YScAl2N4 in Cmmm by MACE-MPA-0 (machine-learned potential) (remark: doubtful: the cell and its end members may not have kept one structure) → energy of mixing from YSc3N4 and YAl3N4 in the Cmmm structure 178.4 meV/atom
AlN4Sc2Y in P2/m, #10 by vdW-DF-cx (remark: doubtful: the cell and its end members may not have kept one structure) → energy of mixing from YSc3N4 and YAl3N4 in the Cmmm structure 67.69 meV/atom